We ran r²SCAN+rVV10 shifted to the HSE06 gap on the bismuth copper protactinium sulfide Bi₂CuPaS₆ (#146) and found that its n_o(589 nm) is 3.60 and its c-axis refractive index at 589 nm is 3.32.